Simulation summary

We ran r2SCAN on CoPdZn$_{2}$ in #123 and found that its volume is 12.7 Å³ per atom.

When WPdAu3 in Cm is calculated with r2SCAN, the mean distance from Pd to its 12 nearest neighbours is 2.853 Å and the mean distance from Au to its 12 nearest neighbours is 2.862 Å.

When a neutral thallium monovacancy ($\mathrm{V_{Tl}}$) (6-fold site) in Cs$_{2}$Tl$_{3}$Br$_{5}$ in #12 (pure-element reservoirs, 30-atom supercell) is calculated with vdW-DF-C09 (remark: doubtful: it includes the strain energy of another functional's geometry), the defect formation energy is 2.50 eV.

When a phosphorus-for-bismuth substitution ($\mathrm{P_{Bi}}$) in BaLaNiBiO$_{6}$ in #8 (1 in every 4 substituted) is calculated with HISS, the calculated widest gap near the Fermi level is 2.112 eV, the calculated gap between filled and empty levels is 2.112 eV, the net spin moment of the cell is 8 μB and the largest spin moment on one atom is 1.760 μB.

When neutral antisite indium on the aluminum sublattice ($\mathrm{In_{Al}}$) in InAlSe$_{3}$ in #36 (pure-element reservoirs, 30-atom supercell) is calculated with rVV10, the defect formation energy is 0.97 eV.

When PtAg$_{8}$ in #139 is calculated with PET-OMAD-S (machine-learned potential), the shear modulus (Hill average) is 42.49 GPa, the Young's modulus (Hill average) is 114.7 GPa, the elastic constant C11 is 196.7 GPa, the elastic constant C12 is 77.05 GPa, the elastic constant C13 is 107.8 GPa and the elastic constant C33 is 162.7 GPa.

When NbMoRuC in #187 is calculated with HSE06, the calculated band gap is 0.00 eV.

We ran DD-RSH-CAM on a mercury-for-gallium substitution ($\mathrm{Hg_{Ga}}$) (site 2 of 2) in CdGa$_{4}$O$_{7}$ in #15 (1 in every 8 substituted) and found that its calculated gap between filled and empty levels is 3.702 eV, its net spin moment of the cell is 1 μB and its largest spin moment on one atom is 0.704 μB.

When a neutral gallium monovacancy ($\mathrm{V_{Ga}}$) (site 3 of 3) in Ga$_{3}$BAs$_{4}$ in #1 (pure-element reservoirs, 32-atom supercell) is calculated with r2SCAN+D3(BJ) (remark: doubtful: it includes the strain energy of another functional's geometry), the defect formation energy is 3.23 eV.

We ran HSE06 on the (110) surface of GaAlNAs in P2221 (7.1 Å film) and found that its ionization potential is 5.36 eV.

When ScAu4Zn3 in P4/mmm is calculated with r2SCAN+SOC, the density of states within about 0.4 eV of the Fermi level is 0.345 states/eV per atom.

When a (11$\bar{2}$0)-oriented surface of SrPdF$_{6}$ in #166 (thickness t = 10.9 Å) is calculated with PBEsol, the surface energy is 0.17 J/m².

When a (11$\bar{2}$0)-oriented surface of CoAg in #156 (thickness t = 4.0 Å) is calculated with r2SCAN (remark: doubtful), the spin polarisation near the Fermi level is -45.63 %.

We ran PBEsol+DMFT on a cadmium-for-chromium substitution ($\mathrm{Cd_{Cr}}$) in Rb$_{2}$CrH$_{5}$ in #123 (1 in every 4 substituted) (remark: not the ground state) and found that its largest lasting moment of a d shell in the paramagnet is 3.353 μB and its largest instantaneous moment of a d shell is 3.525 μB.

When a (100)-oriented surface of ScCuB in #63 (thickness t = 5.1 Å) is calculated with LDA (remark: doubtful), the density of states within about 0.2 eV of the Fermi level is 0.601 states/eV per atom.

When a (010)-oriented surface of MnP-type nickel monogermanide (thickness t = 6.9 Å) is calculated with LDA, the density of states within about 0.4 eV of the Fermi level is 0.523 states/eV per atom.